Computed values

Within r2SCAN ΔSCF on r2SCAN+rVV10 geometries, a surface Al atom (bonded to 3 O, and to O of the adsorbate; 0.3 Å above the adsorbate-free surface's top heavy atom) beside intact adsorbed acetone on clean α-Al2O3(0001) (surface concentration Γ = 0.73 nm⁻²) (remark: its calibration, in a metal, may not carry over) is found to have a binding energy Eb of the aluminum 2p3/2 level with respect to the vacuum level of the surface without adsorbates (calibrated to one measured line) of 78.47 eV.